{"compound": "MgCN2", "space_group": "Cmcm", "system": "no spin", "method": "r2SCAN+rVV10", "calculated minimum direct energy gap [eV]": 3.83}
{"compound": "BInSe5Sn", "space_group": "P-1", "method": "r2SCAN+rVV10", "calculated minimum direct energy gap [eV]": 1.04}
{"compound": "CdFe2Te4", "space_group": "I-4", "method": "HSE", "calculated minimum direct energy gap [eV]": 1.51, "calculated electronic band gap E_g with SOC included [eV]": 1.24}
{"compound": "Fe2HfSi", "space_group": "Fm-3m", "method": "HSE", "calculated minimum direct energy gap [eV]": 2.05}
{"compound": "LiLu2O6Ta", "space_group": "Pmn21", "method": "r²SCAN", "calculated minimum direct energy gap [eV]": 4.56}
{"compound": "Ag2ScCl7", "space_group": "P-1", "method": "r2SCAN+rVV10", "calculated minimum direct energy gap [eV]": 0.58}
{"compound": "BiLaO6Sn", "space_group": "Pna21", "method": "r2SCAN+rVV10", "calculated minimum direct energy gap [eV]": 1.72}
{"compound": "BaF7LaMn", "space_group": "P212121", "method": "r2SCAN+U", "calculated minimum direct energy gap [eV]": 5.15}
{"compound": "Be4P2S", "space_group": "P42/nmc", "method": "HSE", "calculated minimum direct energy gap [eV]": 1.46}
{"compound": "CFeO4Tl", "space_group": "Pca21", "method": "HSE", "calculated minimum direct energy gap [eV]": 3.28, "density ρ [g/cm^3]": 5.31}
{"compound": "As4Ga2MgSi", "space_group": "P-42m", "method": "HSE", "calculated minimum direct energy gap [eV]": 1.12}
{"compound": "AlH4NNa4", "space_group": "P3m1", "method": "r2SCAN+rVV10", "calculated minimum direct energy gap [eV]": 1.15}
{"compound": "O5RuSr2", "space_group": "Pnma", "method": "HSE", "calculated minimum direct energy gap [eV]": 1.54}
{"compound": "Cs4KS5", "space_group": "Cm", "method": "HSE", "calculated minimum direct energy gap [eV]": 2.58, "calculated electronic band gap E_g with SOC included [eV]": 2.58}
{"compound": "Mg3O6Te", "space_group": "R-3", "method": "HSE", "calculated minimum direct energy gap [eV]": 5.34}
{"compound": "Be3BO4", "space_group": "P-42m", "method": "HSE", "calculated minimum direct energy gap [eV]": 6.15, "density ρ [g/cm^3]": 2.66, "energy relative to competing phases [meV per atom]": 142}
{"compound": "GdO2", "space_group": "C2/m", "method": "HSE", "calculated minimum direct energy gap [eV]": 5.74}
{"compound": "AlAu2SnThY", "space_group": "P-4m2", "method": "HSE", "calculated minimum direct energy gap [eV]": 0.42}
{"compound": "N2SSr2", "space_group": "P42/mmc", "method": "HSE", "calculated minimum direct energy gap [eV]": 2.09}
{"compound": "CaHfSe6Y2", "space_group": "P21/c", "method": "r²SCAN", "calculated minimum direct energy gap [eV]": 1.72}
{"compound": "HgS3Se", "space_group": "P31", "method": "HSE", "calculated minimum direct energy gap [eV]": 2.41, "calculated electronic band gap E_g with SOC included [eV]": 2.37}
{"compound": "GeTe4Y2", "space_group": "P2/c", "method": "r2SCAN+rVV10", "calculated minimum direct energy gap [eV]": 1.21}
{"compound": "AuBr3Rb", "space_group": "C2/m", "method": "HSE", "calculated minimum direct energy gap [eV]": 0.85}
{"compound": "AlCsSe2", "space_group": "C2/c", "method": "SCAN", "calculated minimum direct energy gap [eV]": 3.40}
{"compound": "BGeO3", "space_group": "Cm", "method": "HSE", "calculated minimum direct energy gap [eV]": 6.60}
{"compound": "C6Mn3N8S3", "space_group": "P-6", "method": "HSE", "calculated minimum direct energy gap [eV]": 2.66}
{"compound": "LiLu2N8NaO24", "space_group": "P1", "method": "HSE", "calculated minimum direct energy gap [eV]": 5.39, "density ρ [g/cm^3]": 2.40, "energy relative to competing phases [meV per atom]": -1}
{"compound": "CoMn3O4", "space_group": "Amm2", "method": "r2SCAN+U", "calculated minimum direct energy gap [eV]": 1.06}
{"compound": "As2O8Sr3", "space_group": "R-3m", "method": "HSE", "calculated minimum direct energy gap [eV]": 6.27}
{"compound": "Mg2TaN3", "space_group": "Fddd", "method": "r2SCANh", "calculated minimum direct energy gap [eV]": 2.18, "calculated electronic band gap E_g with SOC included [eV]": 2.15, "density ρ [g/cm^3]": 7.28, "energy relative to competing phases [meV per atom]": -216}
{"compound": "Cu4La4O9", "space_group": "Pm", "method": "r2SCAN+U", "calculated minimum direct energy gap [eV]": 1.15}
{"compound": "La3InO6", "space_group": "Cmc21", "method": "HSE", "calculated minimum direct energy gap [eV]": 4.41, "calculated electronic band gap E_g with SOC included [eV]": 4.25}